compound; symmetry; theory; result
Sc6FeBi2; P-62m; r²SCAN; "resistivity–mean free path product along the worst axis 38.7 ×10⁻¹⁶ Ω m²; transport spin polarisation 31 %"
hexagonal Zr3NiIr2Al3; P-62m; r²SCAN; E_form -0.91 eV/atom
MgPt5P; P4/mmm; r²SCAN; "Bader partial charge averaged over Mg sites 1.67 e; Bader partial charge averaged over Pt sites -0.40 e; Bader partial charge averaged over P sites 0.32 e"
rhombohedral SrCeP2; R-3m; r2SCAN+rVV10 shifted to the HSE06 gap; "n_∞ 3.40; ion-clamped dielectric constant 11.6; optical constant n at 589 nm 3.92; birefringence Δn at long wavelengths 0.390; optical birefringence at 589 nm 0.941; direct optical absorption onset E_onset at 1 μm⁻¹ 1.56 eV"
Cs2ScU3O12; R-3m; r²SCAN; "interband imaginary permittivity ε″ at 3 eV 1.1; interband imaginary permittivity ε″ at 5 eV 2.4"
cubic HfFe; Pm-3m; r²SCAN; "Hf-5d N(E_F) per eV per Hf atom 0.19; Fe-3d N(E_F) per eV per Fe atom 0.36"
cubic NdPt4Ge12; Im-3; r²SCAN; "average Bader volume of Nd 21.0 Å3; average Bader volume of Pt 22.1 Å3; average Bader volume of Ge 17.8 Å3"
tetragonal Ti3Mn2In; P4/mmm; r²SCAN; "ratio of absorption cross-section to particle volume for a small sphere suspended in water at wavelengths of 400 to 700 nm 7.9 μm²/μm³; ratio of absorption cross-section to particle volume for a small sphere suspended in water at wavelengths of 700 to 1350 nm 2.8 μm²/μm³"
monoclinic Bi3SbSe3; P21/m; r2SCAN+rVV10; "electron effective mass at 13° from [101] 0.23 mₑ; electron effective mass perpendicular to that direction 0.21 mₑ"
orthorhombic La5Si3N9; Cmce; r²SCAN; E_form -1.59 eV/atom
double perovskite Sr2YbIrO6; -; r²SCAN; magnetic moment 0.30 Bohr magnetons per atom
tetragonal Ac2Sc2Ge2C; I4/mmm; r²SCAN; "R(450 nm) 39 %; R(550 nm) 41 %; R(633 nm) 44 %; R(650 nm) 45 %"